r²SCAN+rVV10 predicts that the etch step HBr(g) → Br (on 3 Mo) + H (on 3 Mo) (HBr breaking its H-Br bond) on bare Mo(110) (1.12 nm² cell) has a zero-point correction to ΔEr, infinitely separated reactants to product of 0.03 eV.

CCSD(T)//ωB97X-D3(BJ) gives the electron-induced dipolar dissociation of gaseous TaF2(NH2) into TaF2⁺ and NH2⁻ (remark: not checked against measurements) an Eth (thermochemical, 0 K) of 11.91 eV.

a collision-limit estimate on ωB97M-V//PBE0-D3(BJ) gives the gas-phase reaction ScBr → Sc + Br (remark: not checked against measurements; spin-contaminated; a ground state's spin is unsure) a maximum possible log10 k∞ at 200 °C, k∞ in s⁻¹ of -24.8, a maximum possible log10 k∞ at 300 °C, k∞ in s⁻¹ of -17.8 and a maximum possible log10 k∞ at 400 °C, k∞ in s⁻¹ of -12.9.

LAK on r²SCAN geometries predicts that an O atom (bonded to 3 In and 1 Ga; 3.44 Å from the defect) at interstitial H (charge +1; as a hydroxyl; nearest metals In at 2.6 Å, In at 2.6 Å, In at 2.7 Å, Ga at 2.8 Å and In at 3.0 Å) in amorphous 4:2:3 indium-gallium-zinc oxide (remark: such values missed their lab check; a learned potential made the glass) has a ¹⁷O quadrupolar coupling constant C_Q of 2.24 MHz.

DD-PBE0 predicts that one N atom replacing one O atom in a-InGaZnO4 at a reduced density of 5.24 g/cm³ (O site, pre-defect bonds 1.81/1.85 Å to Ga and 2.01 Å to Zn, EF = EC, vs. ½N2 and ½O2) (remark: a learned potential made the glass; not checked against measurements, and a related check on crystals missed; a single hole may be bound too weakly; one site in one model; may include the glass's own relaxation) has an energy of formation for charge state 0 of 4.61 eV.

PBE0-D3(BJ) gives gaseous Mg(iPr-fmd)2 (iPr-fmd: N,N'-diisopropylformamidinato) a dipole moment of 0.00 D, a HOMO level of -5.62 eV, a theoretical HOMO–LUMO gap of 5.41 eV, a ZPE of 1135.2 kJ mol⁻¹, a molar entropy under standard conditions of pressure, 298 K of 688 J/(mol K) and a harmonic frequency of the mode with the highest IR intensity of 1627 cm⁻¹.

r²SCAN-D4//ωB97X-D3(BJ) predicts that the gas-phase encounter complex of HfCl4 and Si(NH2)3 leading to HfCl3 and SiCl(NH2)3 (doublet; second reactant: a molecular model of a K centre, which is a threefold Si with an unpaired electron; surface modeled: silicon nitride) (remark: not checked against measurements; strong spin-orbit coupling is left out) has a 298 K enthalpy referenced to the isolated reactants of -133.9 kJ mol⁻¹.

ωB97X-D3(BJ) predicts that gaseous Ta(NtBu)Br3⁺ (doublet, cation of: tribromo(tert-butylimido)tantalum) has a maximum Br–Ta–N valence angle of 107 degrees.

ωB97M-V/C-PCM//B3LYP-D4 predicts that the aqueous cleavage of the B-O bond of B(OH)2-OB(OH)2 (a cluster model of B2O3) by F⁻ (3 further explicit waters, etchant at 1 mol/L, associative path) (remark: this method missed its lab check; the change with temperature is unreliable) has a log10 of the per-bond transition state theory rate in s⁻¹ at 80 °C in 1 M etchant of 1.8.

transition-state theory on rev-vdW-DF2//r²SCAN+rVV10 gives HfCl4 adsorbed on a full inhibitor layer of trimethylamine (bound by NMe3 → C3H8N* + ½ H2; 3.2 per nm²), less one molecule per cell, on bare Ru(0001) slab (cell footprint 1.57 nm², gas pressure set to 10 Pa) (remark: not checked against measurements; with estimated vibrations) a log10 of the equilibrium fractional coverage of the molecular (non-dissociated) precursor state at 250 °C, ignoring its reactions of 0.0.

RPBE//rev-vdW-DF2 gives the reaction SiF2I* → SiF2* + I* on Si-terminated C54-TiSi2(111) an activation energy (Ea) relative to the adsorbed reactant state of 0.07 eV.

LAK on r²SCAN geometries gives an O atom (neighbours Ga at 1.81 Å (which has 3 O), Zn at 1.99 Å (4 O), Zn at 2.11 Å (4 O), In at 2.30 Å (6 O); 3.06 Å from the defect) at an O vacancy (charge +1; the missing O was bonded to 1 In and 2 Ga; nearest metals Ga at 1.8 Å, Ga at 1.8 Å, In at 2.3 Å, Zn at 3.1 Å and Ga at 3.4 Å) in amorphous 1:1:2 indium-gallium-zinc oxide (remark: not checked against measurements; a learned potential made the glass; this form is never the stable one in HSE06) a contact hyperfine parameter for O-17 of -26.8 MHz, a smallest-magnitude principal value of the ¹⁷O hyperfine tensor of -17.5 MHz, a principal value of A(¹⁷O) with the second-largest magnitude of -17.9 MHz and a ¹⁷O hyperfine tensor eigenvalue of greatest magnitude of -45.0 MHz.

ωB97X-D3(BJ) gives the protonolysis reaction TiCl4(g) + N2H4(g) → Ti(NH2NH)Cl3(g) + HCl(g) a Δ‡S at 298 K and 1 bar (singlet PES, referenced to separated reactants) of -155.8 J/(mol K) and a zero-point energy correction to the activation enthalpy from separated reactants (singlet pathway) of -2.4 kJ mol⁻¹.

r²SCAN gives wurtzite Al0.83Sc0.17N with Y on 16.7% of the cation sites (stress-free, one quasi-random Al32Sc8Y8N48 cell) a longitudinal bulk acoustic wave velocity along the c axis, open circuit of 8.44 km/s.

r²SCAN predicts that tetragonal (P42/nmc) HfO2 with Al on 3.12% of the cation sites and Nb on 3.12% of the cation sites (stress-free, one quasi-random Hf30AlNbO64 cell) (remark: the same calculation in r2SCAN+rVV10 missed its lab check; the tetragonal cell has distorted in this method) has a total energy relative to the ferroelectric orthorhombic phase (Pca21) of 48.6 meV per formula unit.

r²SCAN+rVV10 gives the reaction Ru(dmbd)(CO)3 → Ru(dmbd)(CO)2* + CO (Ru(dmbd)(CO)3 = tricarbonyl(2,3-dimethylbutadiene)ruthenium) at a full inhibitor layer of acetic acid (bound by AcOH + OH* → C2H3O2* + H2O; 0.7 per nm²) on amorphous SiO2 with a methylated surface, used as a model of SiOCH, having 2.8 Si-CH3 and 1.4 OH per square nanometer (simulation cell cross-section 1.45 nm²) (remark: an unconfirmed saddle; one patch of a glass that a learned potential made; the slab may have a lower form) a Bader charge of the reacting O atom at the transition state of -1.67 e, a Bader charge of the reacting Ru atom at the transition state of 0.85 e and a Bader charge of the reacting C atom at the transition state of 1.13 e.

r²SCAN predicts that cubic Al (Fm-3m) (stretched along [211], otherwise unconstrained) (remark: past the first instability in r2SCAN) has an elastic strain energy per atom under a tensile strain of 15% of 84.3 meV per atom, an elastic strain energy per atom under a tensile strain of 17.5% of 105.9 meV per atom, an elastic strain energy per atom under a tensile strain of 20% of 127.4 meV per atom and an elastic strain energy per atom under a tensile strain of 22.5% of 148.2 meV per atom.

r²SCAN+rVV10//rev-vdW-DF2 gives the reaction cyclo[CH(SiI3)CHCHCHCH]* → cyclo[CH(SiI2)CHCHCHCH]* + I* on Si-terminated tetragonal MoSi2(112) (remark: the same calculation in rev-vdW-DF2 missed its lab check; the barrier may be too low, as DFT didn't follow the whole path) an activation energy (Ea) relative to the adsorbed reactant state of 0.63 eV and a transition-state energy referenced to the vapor-phase reactant of -1.61 eV.

GGA-PBEsol predicts that Li_i in MgO (ground-state configuration along the migration path) (remark: not checked against measurements) has an isotropic elastic dipole in charge state +1 with the Fermi level at the VBM (positive for lattice expansion) of 9.0 eV.

r²SCAN with HSE06 band edges gives Ca_Al in alpha-Al2O3 (atoms exchanged with reservoirs of the pure elements) (remark: not checked against measurements) a defect formation energy with EF halfway between the VBM and CBM of 2.49 eV and a defect charge state q (EF at midgap) of -1 e.

CCSD(T)//PBE0-D3(BJ) gives the gas-phase reaction AsH2(NH2) → AsH + NH3 (remark: not checked against measurements; the products need a change of spin) an enthalpy of activation, ΔH‡, at T = 298 K for one step of 196.7 kJ mol⁻¹.

r²SCAN+rVV10//rev-vdW-DF2 predicts that the reaction 3/4 RhSi(s) + SiHCl3(g) → 1/4 Rh3Si4(s) + 3/4 SiCl4(g) + 1/2 H2(g) (remark: not checked against measurements) has a reaction energy (electronic) of -0.02 eV, a free energy of reaction, ΔGr, at 200 °C and a partial pressure of 1 bar for each gas of -0.09 eV, a free energy of reaction, ΔGr, at 300 °C and a partial pressure of 1 bar for each gas of -0.10 eV and a free energy of reaction, ΔGr, at 400 °C and a partial pressure of 1 bar for each gas of -0.11 eV.

rev-vdW-DF2 on r²SCAN+rVV10 geometries predicts that the reaction Si-H + NH3 → Si-NH2 + H2 of one molecule with one Si-H bond in Si36N22C28H54 model of a-SiCN:H at 39 at% H (one representative 1.49 Å bond, attacked Si coordinated by 1 H and 3 C, leaving H by 1 Si) (remark: barely checked against measurements; the glass is a bond-switching model; probably about 0.2 eV too low, to judge by coupled cluster on molecules) has a transition state energy ETS (referenced to the free gas and pristine glass) of 1.64 eV and an activation energy Ea from the lowest-energy pre-reaction state at the bond of 1.64 eV.

PBE0-D3(BJ) predicts that the gas-phase reaction [ZnMe(OH)]2 → 2 ZnMe(OH) (remark: not checked against measurements) has a 298 K dissociation enthalpy of 133.6 kJ mol⁻¹ and a ΔrS(298 K, 1 bar) of 161 J/(mol K).

transition-state theory on PBEsol with r²SCAN+rVV10's prefactor predicts that a single Mo adatom on two layers of pseudomorphic W on Ta(110) (remark: not checked against measurements; the added element's arrangement is assumed) has a per-path rate constant for hopping in the lowest-barrier direction at 25 °C of 0.0073 s⁻¹, a per-path rate constant for hopping in the lowest-barrier direction at 100 °C of 5.7 s⁻¹, a per-path rate constant for hopping in the lowest-barrier direction at 250 °C of 11000 s⁻¹ and a per-path rate constant for hopping in the lowest-barrier direction at 400 °C of 740000 s⁻¹.

HSE06 on r²SCAN+rVV10 geometries gives layered hexagonal phase of GaN with a gadolinium cation fraction of 16.7%, constrained to stay flat (wz (0001) in-plane lattice, ε∥ = -2%, 1 SQS, Ga40Gd8N48) (remark: this method missed its lab check; 4f levels left out) a theoretical energy band gap (counting any defect levels) of 2.59 eV.

RPBE on rescaled r²SCAN geometries gives a free-standing (111) slab, 1.89 nm thick, of cubic ScAl3 (Pm-3m) (8 atomic layers thick, top surface covered by an ordered fluorine overlayer at 3.5 atoms nm⁻², T = 300 K, current ∥ [10-1]) (remark: not checked against measurements) a ballistic conductance per unit width at E − EF = -0.2 eV of 9.49 G₀/nm, a ballistic conductance per unit width at E − EF = -0.1 eV of 8.43 G₀/nm, a ballistic conductance per unit width at E − EF = +0.1 eV of 8.35 G₀/nm and a ballistic conductance per unit width at E − EF = +0.2 eV of 8.30 G₀/nm.

one-shot HSE06 on r²SCAN+rVV10 orbitals and geometries gives a slab model of the tetragonal Hf0.5Zr0.5O2 (101) surface (P42/nmc, free-standing, 3 cation layers) (4 O replaced (2 F for each) per 45 Å² surface cell per side, layer-by-layer Hf/Zr ordering, indices of the 3.6 × 3.6 × 5.2 Å bulk cell) (remark: not checked against measurements) a parent-crystal ΔE vs. bulk monoclinic (P21/c) of 125.9 meV per cation.

ωB97X-D3(BJ) predicts that the gas-phase reaction Ru(cyclo[CHCHCHCHN])(EtCp) + Si(OH)4 → Ru(cyclo[CHCHCHCHN])(OSi(OH)3) + EtCpH (second reactant: a molecular model of a silanol, in a model with no Si-H; surface modeled: silica; EtCpH: 1-ethylcyclopentadiene) has a R_Ru–C (reacting bond in reactant 1) of 2.16 Å, a Mayer bond order (MBO) of the reactive Ru–C bond in the first reactant of 2.51, a Hirshfeld atomic charge on ruthenium in reactant 1 of 0.31 e, a bond distance d(H–O) (reactant 2, reacting bond) of 0.96 Å and a Mayer's bond order for the reacting hydrogen-oxygen bond in the second-listed reactant of 0.94.

PBEsol ΔSCF on r²SCAN+rVV10 geometries predicts that a C atom (bonded to O and 2 C, and to Si of the surface) of intact adsorbed acetone on pristine CoSi2(111) terminated by a complete Si–Co–Si triple layer (adsorbate coverage of 0.91 per nm²) (remark: not checked against measurements; a bond of the surface opens) has a core-level C 1s binding-energy shift (relative to C bonded to O and 2 C in gaseous acetone, after adding the adsorbate-free surface's work function) of -3.24 eV.

HSE predicts that Nb_C in 4H-SiC (site 2a, first shell 4 × Si at 1.89 Å on average, μi = μi(elemental)) (remark: a hybrid suits this metal reservoir poorly; not checked against measurements) has an energy of formation for net charge -1 with the electron chemical potential at the VBM of 11.46 eV.

r²SCAN predicts that one impact of a neutral 6.8 eV Xe atom on bare (111) face of Pt (configuration of maximum force on the projectile, approach at 45° from perpendicular, extrapolated incoming path passing two first-layer Pt atoms at 1.59 and 1.69 Å, target temperature 0 K) (remark: not checked against measurements; one trajectory, not a mean) has a relative potential energy (reference: substrate at rest, projectile far from the surface) of 2.43 eV.